## hexagonal La$_2$O$_3$, (O$_{\mathrm{i}}$ + O$_{\mathrm{i}}$) complex, charge -1, spin 1/2, about C1 symmetry, nucleus: O with 4 La at 2.34 to 2.42 Å and 1 O at 2.49 Å, 2.49 Å from the atom with the most spin
DD-PBE0 on HSE06 geometries results
remark: this charge is never the stable one
isotropic ¹⁷O hyperfine coupling a: -18.7 MHz
axial ¹⁷O hyperfine coupling b (A∥ = a + 2b): -16.7 MHz
quadrupole coupling eQVzz/h of ¹⁷O: -0.63 MHz
net spin on the atom (in its Voronoi cell): 0.095 electrons